At the r2SCAN meta-GGA level, a native Si interstitial (Si_{i}) in zinc-blende Si0.5Ge0.5 (chemically ordered alloy, defect charge +2, point group Td) (remark: further local modes may be missing) shows an average distance between the defect Si atom and 4 neighboring Si atoms (64-site supercell, single k-point) of 2.477 Å and a total spin magnetic moment of 0 μ_B.